First-principles data

Crystal, System, Method, Remark, Result
monoclinic hafnia, "interstitial Li (Liᵢ), net spin 0 μB at charge +1 and 1 μB at charge 0", DD-r2SCAN + one-dimensional multiphonon theory with HSE06 coupling, "one charge is never the lowest (negative U); from an extrapolated curve; near or past the s-wave limit, so it only shows fast capture; such values missed their lab check badly, and real capture can be far faster", "electron trapping cross-section at 300 K, direct multiphonon mechanism, trap charge +1 before capture 9.1e-13 cm²"
diamond cubic silicon, "interstitial Hf (Hfᵢ), net spin 2 μB at charge +2 and 3 μB at charge +1", HSE06 + one-dimensional multiphonon theory, "the spin is unsure; from an extrapolated curve; other routes probably dominate; such values missed their lab check badly, and real capture can be far faster", "direct MPE hole capture cross section at 300 K (initial charge +1) 9.2e-20 cm²; direct MPE hole capture cross section at 150 K (initial charge +1) 7.2e-21 cm²; direct MPE hole capture cross section at 450 K (initial charge +1) 4.3e-19 cm²; direct multiphonon hole capture coefficient at 300 K for the defect in charge state +1 1.4e-12 cm³/s; apparent activation energy E_σ for hole capture at charge +1, from the cross-section near 300 K 0.10 eV"